Computed values

* Ti$_{2}$RuCoSi$_{2}$ [Pmn2$_{1}$]: GGA-PBEsol Debye temperature from elastic wave velocities 527.8 K
* La$_{2}$PdPtSi$_{2}$ [Pc]: MACE-MPA-0 (machine-learned potential) average volume per atom 22.6 Å3/atom
* Pb$_{3}$Se$_{2}$Te [P$\bar{3}$m1], (11$\bar{2}$0) slab, slab thickness = 8.8 Å: LDA (remark: doubtful: it includes the strain energy of another functional's geometry) surface energy 0.44 J m⁻²
* TaRh [P4/mmm], (101) slab, slab thickness = 18.2 Å: LDA work function 4.69 eV